Tl$_4$O$_3$ (P2$_1$/m, monoclinic) by r2SCAN+rVV10 -> mean electron effective mass 0.28 electron masses
DyGa$_3$ (R-3m, rhombohedral) by DFT-r2SCAN -> nearest neighbours (Ga–Ga) 2.62 Å, nearest neighbours (Dy–Ga) 2.96 Å
Ba$_2$AuS (Pmmn, orthorhombic) by r2SCAN+rVV10 -> interband ε2 (0.5 eV) 11, interband ε2 (0.75 eV) 15, interband ε2 (1 eV) 9.9, interband ε2 (1.25 eV) 9.2, interband ε2 (1.5 eV) 2.6, interband ε2 (2 eV) 0.64
La$_2$Pt$_3$Ga$_6$ (P-62m, hexagonal) by DFT-r2SCAN -> interband ε2 (3 eV) 11, interband ε2 (5 eV) 8.8